Simulation summary

[DFT (PBEsol)] H-passivated Si(110) surface with one H bonded to each top-layer Si, band of the rock of CH3 bonded to Si (the highest in wavenumber of 3 such; 3 modes per cell) at the reacting site after the step Si-H* + SiMe3(NMe2) → Si-SiMe3* + HNMe2, slab model with a cell area of 1.3 nm² (remark: the product may have lower forms): harmonic freq. (intensity-weighted avg.) = 818 1/cm
[r2SCAN+rVV10] β-Si3N4(0001) with 6.0 NH2 and 6.0 NH per nm², surface N atom (bonded to 2 Si, and to Hf of the adsorbate; 1.5 Å below the adsorbate-free surface's top heavy atom) beside the adsorbed product of the step Hf-N-H* + AlCl3 → Hf-N-AlCl2* + HCl (earlier: HfCl4 binds at N-H and loses Cl as HCl, then NH3 replaces the grafted group's Cl with NH2, releasing HCl (three times)), coverage 0.67 per nm² (remark: the product may have lower forms): bond distance R(N–Si) = 1.68 Å, interatomic distance of the N-Hf bond (substrate to adsorbate) = 2.17 Å
[PBE0-D3(BJ)/SMD//B3LYP-D4 with 12 explicit outer waters] the aqueous half-reaction [VO(H2O)5]²⁺ + e⁻ ⇌ [V(OH)2(H2O)4]⁺ (remark: the method's mean absolute error on like measurements is 0.19 V; a structure keeps a stray imaginary mode): standard electrode potential relative to the standard hydrogen electrode (SHE) = 0.43 V
[harmonic transition-state theory on rev-vdW-DF2] the reaction AlO* → Al* + O* on Mo(110) (remark: this method missed its lab check on barriers; the saddle has no imaginary mode on a rigid slab): log10 of the rate constant of the forward reaction in s⁻¹ at 200 °C = 10.8, log10 of the rate constant of the forward reaction in s⁻¹ at 300 °C = 11.1, log10 of the rate constant of the forward reaction in s⁻¹ at 400 °C = 11.4, log10 of the reverse reaction rate per site in s⁻¹ at unit coverages and 300 °C = 8.8
[PBE0-D3(BJ)//ωB97X-D3(BJ)] gas-phase ion-pair formation e⁻ + HfCl3(OPh) → HfCl3⁺ + OPh⁻ + e⁻ (remark: not checked against measurements): thermochemical onset at 0 K = 10.07 eV
[LAK + Landauer transport] hcp Zr twin boundary with twin plane (31-41) (remark: the same calculation in r2SCAN missed its lab check; a lower structure may exist; may depend on the cell's size): RA product = 3.17 fΩ m², mean probability of electron backscattering at the interface = 60.0 %, Landauer G/A = 0.1889 ×10¹⁵ S/m²
[TASK] ZrNi2Si2 [I4/mmm] (remark: not checked against measurements): SF, summed over both spins = 31.4 Å⁻², average Fermi velocity = 5.97 ×10⁵ m/s, DOS at EF = 0.479 states/(eV atom)
[hybrid DFT (HSE06)] 4H-SiC, cadmium-for-silicon substitution (Cd_Si), ground-state configuration in each charge state (remark: not checked against measurements): ΔE^f (q = -2, EF = Ev, hydrostatic, ΔV/V0 = -1.5%) = 255 meV, ΔE^f (q = -2, EF = Ev, hydrostatic, ΔV/V0 = +1.5%) = -250 meV, formation enthalpy change of the defect in charge state -2 with -2% equibiaxial strain in the (001) plane, Fermi energy at the valence-band edge = 436 meV, formation enthalpy change of the defect in charge state -2 with +2% equibiaxial strain in the (001) plane, Fermi energy at the valence-band edge = -790 meV, formation energy at -1% strain under [100] uniaxial stress relative to the unstrained crystal, charge state -2, energetically most favourable orientation, Fermi level at the valence band maximum = -19 meV, formation energy at +1% strain under [100] uniaxial stress relative to the unstrained crystal, charge state -2, energetically most favourable orientation, Fermi level at the valence band maximum = -195 meV
[RPBE//r2SCAN+rVV10] bare W(110), H2O adsorbed on a full inhibitor layer of methanesulfonic acid (bound by MeSO3H → CH3SO3* + ½ H2; 6.1 per nm²), 1.48 nm² cell (remark: r2SCAN+rVV10 missed its lab check on layers' densities and losses; includes a rearrangement of the surface): molecular adsorption energy, E(surface + molecule) − E(surface) − E(molecule) = -1.68 eV
[DFT (r2SCAN)] BN [F-43m], shear displacement of 1/2[1-10] across the (111) slip plane, shuffle-set slip, εzz = −3% (z along the slip-plane normal), with the work term for the corresponding constant stress (remark: not checked against measurements): unstable SFE with out-of-plane relaxation only = 8341 mJ/m², fractional slip displacement at the energy maximum, relaxed only along the plane normal = 0.5, ideal shear strength (atoms relaxed only normal to the slip plane) = 106.36 GPa
[DFT (r2SCAN)] V2N [P-31m], copper-for-nitrogen substitution (Cu_N), energetically preferred site among the inequivalent ones: q_Bader(Cu) = -1.23 e, Cu magnetic moment = 0.0 Bohr magnetons, defect relaxation volume = 10.7 Å³, d_min(Cu-V) = 2.15 Å
[optB88-vdW//rev-vdW-DF2] dissociation step Mo(HCl)(NH)Cl3(ad) → Mo(NH)Cl3(ad) + HCl(ad) on β-Mo2N(001) with mixed Mo/N termination (remark: this method puts whole depositions too far uphill; the program warned about an electronic state): reaction energy with each species adsorbed separately = -0.04 eV